First-principles data

| compound | symmetry | case | functional | remark | result |
|---|---|---|---|---|---|
| 4H-SiC | P6$_{3}$mc | Mg–F complex (Mg$_\text{Si}$–F$_\text{C}$), 4H structure, net charge -1, Cs-symmetric geometry | r2SCAN | - | bond length F-Si (at the defect) 1.639 Å; net spin moment 0 μB |
| OH/H-terminated Si(100)-(2×1) (one of each per dimer, all OH on the same side of the dimer row) | - | F atom (in F2Si; bonded to Si; one of 2 alike) of reacted SiF2 (turned into F2HOSi (with OH from the slab, on Si)), θ = 0.85 nm⁻² | r2SCAN+rVV10 | the surface is metastable, as it has a lower form; other products may be lower | bond length F-Si 1.59 Å; height above the adsorbate-free surface's top heavy atom 0.6 Å |